r2SCAN+rVV10 shifted to the HSE06 gap predicts that Au1 Cs1 P2 S7 in C2/c has a refractive index at 589 nm at 41° to the c axis of 2.27, a RI at 589 nm (along b) of 2.36 and a principal refractive index at 589 nm (41° from a) of 2.81.
r2SCAN shifted to the HSE06 gap gives Er1 O4 Tb1 in Cm a RI at 589 nm (along b) of 1.89, a refractive index at 589 nm at 37° to the c axis of 1.89 and a principal refractive index at 589 nm (30° from a) of 2.04.
r2SCAN shifted to the HSE06 gap predicts that KLiSe in P4/nmm has a no(589 nm) of 2.04 and an index of refraction for c-polarized light (589 nm) of 2.06.
r2SCAN+U shifted to the HSE06 gap predicts that FeSnF4 in P-1 has a refractive index at 589 nm at 53° to the c axis of 1.79, a principal refractive index at 589 nm (29° from a) of 1.81 and a RI at 589 nm (along b) of 1.89.